DFT results

Crystal & System & Functional & Result \\
\hline
product adduct of the vapor-phase abstraction step MoOCl$_{4}$ + GeH$_{3}$ → MoOCl$_{3}$ + GeH$_{3}$Cl & doublet & ωB97X-D3(BJ) & Mo-Cl bond length (bond that breaks during the reaction) 2.61 Å; Mayer bond order of the Mo–Cl bond broken in the reaction 0.43; germanium–chlorine distance for the bond that the reaction forms 2.21 Å; Ge-Cl Mayer bond order (bond formed by the reaction) 0.79 \\
intermediate in the gas-phase protonolysis reaction Mo(NH$_{2}$)$_{3}$Cl$_{2}$ + NH$_{3}$ → Mo(NH$_{2}$)$_{4}$Cl + HCl & doublet, whose only reacting bonds are the old H-N and the new Mo-N, off the path & ωB97X-D3(BJ) & Mo-Cl bond length (bond that breaks during the reaction) 3.70 Å; Mayer bond order of the Mo–Cl bond broken in the reaction 0.09; H-N bond length (bond that breaks during the reaction) 1.04 Å; Mayer bond order of the H–N bond broken in the reaction 0.88; molybdenum–nitrogen distance for the bond that the reaction forms 2.27 Å; Mo-N Mayer bond order (bond formed by the reaction) 0.50 \\